First-principles data

| formula | system | functional | remark | O 1s core ionization energy (relative to the vacuum level of the surface with no adsorbate, calibrated using one experimental peak) [eV] | binding energy offset of the oxygen 1s photoemission peak from the substrate's own peak [eV] |
|---|---|---|---|---|---|
| hydroxylated m-HfO2(-111) with terminal and bridging OH coverages of 2.3 and 2.3 nm⁻² | O atom (in C2CoNO3; bonded to N) of the adsorbed product of the step Co(CO)3(NO) → Co(CO)2(NO)* + CO, coverage 0.76 per nm² | HSE06 ΔSCF on r²SCAN+rVV10 geometries | its lab check passed, but had no case like this; the product may have lower forms; less sure, as electrons probably drifted into a level that the hole pulls down | 538.03 | 2.83 |
| α-cristobalite SiO2(101) surface with 4.9 single silanol groups per nm² | O atom (in C4H12NO3Si; bonded to O and Si) of the adsorbed product of the step O-SiMe2(NMe2)* + O3 → O-SiMe(NMe2)(OOOMe)* (earlier: SiMe2(NMe2)2 binds at O-H and loses NMe2 as HNMe2), coverage 0.61 per nm² | HSE06 ΔSCF on r²SCAN+rVV10 geometries | its lab check passed, but had no case like this; the product may have lower forms; less sure, as electrons probably drifted into a level that the hole pulls down | 538.00 | 0.05 |